First-principles data

Q: What does GFN1-xTB (tight binding) give for SnSi₇ (Pmm2)?
A: The volume is 22.9 Å³ per atom.

Q: What does HSE06 give for VPbO₂ (R3̄m)?
A: The volume is 14.4 Å³ per atom.

Q: What does BLYP give for VMo₇ (P4/mmm)?
A: The volume is 16.1 Å³ per atom.

Q: What does r2SCAN give for Sr₂CoZnO₂Se₂ (P3m1) (remark: not the ground state)?
A: The volume is 20.4 Å³ per atom.

Task: estimate the PBEsol result for Cs₂AgCl₇ (I4/mmm) (uniaxial [001] strain of +2.4%).
Answer: volume 30.3 Å³ per atom

Q: What does PET-OMAD-S (machine-learned potential) give for Li5Cu (P4/mmm)?
A: The volume is 17.0 Å³ per atom.

Task: estimate the AM05 result for Ag₂TeI₄ (I4/m).
Answer: volume 39.6 Å³ per atom

Task: estimate the HSE06 result for TiCdGa₂ (P4/mmm).
Answer: volume 16.8 Å³ per atom